First-principles data

* BaMg2Si2 (I4/mmm): DFT-r2SCAN EFG tensor eigenvalue V_zz for Ba 7.91 ×10²¹ V/m², asymmetry parameter of the electric field gradient at Ba 0.00, absolute value of the nuclear quadrupole coupling constant of barium 45.2 MHz, highest ν_NQR(Ba) 22.6 MHz, EFG tensor eigenvalue V_zz for Mg -0.27 ×10²¹ V/m², asymmetry parameter of the electric field gradient at Mg 0.00